Simulation summary

r²SCAN predicts that ordered Zr$_{0.8}$Ti$_{0.2}$N(31$\bar{2}$) (C2/m) has a surface energy of 1.5 J/m². r²SCAN+rVV10 predicts that Hf$_3$Si(201) (P4$_2$/n) has a surface energy of 2.5 J/m².